DFT results

| Crystal | Case | Functional | Remark | Result |
|---|---|---|---|---|
| gas-phase reaction PH2(NEtMe) → PH3 + MeN=CHMe | - | CCSD(T)//PBE0-D3(BJ) | not checked against measurements | ΔH(298 K) of reaction 55.5 kJ/mol |
| the gas-phase reaction B(OiPr)3 → BH(OiPr)2 + Me2CO | - | PBE0-D3(BJ) | not checked against measurements | ΔH(298 K) of reaction 174.8 kJ/mol; reaction entropy at 298 K and 1 bar 206 J/(mol K) |
| gas-phase reaction Ru(chd)(CO)3 → Ru(chd)(CO)2 + CO | chd: 1,3-cyclohexadiene | RPBE//PBE0-D3(BJ) | the same calculation in ωB97M-V missed its lab check | enthalpy change for the reaction at 298 K 144.3 kJ/mol |
| gas-phase oxidative addition Ru(cod)(CO)2 + H2 → RuH2(cod)(CO)2 | cod: 1,5-cyclooctadiene | PW6B95-D3(BJ)//ωB97X-D3(BJ) | the same calculation in ωB97M-V missed its lab check on transition metals' reaction enthalpies | molar reaction enthalpy ΔrH at T = 298 K -72.4 kJ/mol |